| Crystal | Case | Method | Remark | Result |
|---|---|---|---|---|
| Si(110) with a single hydrogen atom chemisorbed on each first-layer silicon atom | etch step (*Si)(*SiH)Si(OH)2 + H2O(g) + NH3(g) → (*Si)Si(OH)3 + *SiH2 + NH3(g) (H2O breaking the Si-Si chain bond, with NH3 as the proton's relay; once the site has reacted with 1 H2O), simulation cell of 1.25 nm² | r2SCAN+rVV10 | its k-points omit Γ, so the gap may be too wide | E$_{HOMO}$ − E$_{vac}$ of the slab before reaction -5.18 eV; energy of the lowest unoccupied state of the initial slab, referenced to vacuum -3.14 eV |
| (100)-oriented Si$_{0.5}$Ge$_{0.5}$ with a 2×1 surface whose dimer atoms each carry one F | etch step (*Ge)(*Si)(*SiF)GeF + F2(g) → (*Si)(*SiF)GeF2 + *GeF (F2 breaking the Ge-Ge back bond), reacting Ge with initial Ge–F 1.75 Å, Ge–Si 2.40 and 2.47 Å and Ge–Ge 2.43 Å, 2.43 Å bond cleaved, 1.22 nm² supercell | r2SCAN+rVV10 | its k-points omit Γ, so the gap may be too wide; one random arrangement of the alloy | E$_{HOMO}$ − E$_{vac}$ of the slab before reaction -7.05 eV; energy of the lowest unoccupied state of the initial slab, referenced to vacuum -5.64 eV; E$_{HOMO}$ − E$_{vac}$ of the slab (after the step, any gaseous product desorbed) -7.29 eV; E$_{LUMO}$ − E$_{vac}$ of the slab (after the step, any gaseous product desorbed) -5.70 eV |